Computed values

Task: estimate the HSE06 result for the (11-20) surface of Hf2PbC (space group P63/mmc) (6.7 Å film).
Answer: computed bandgap energy 0.00 eV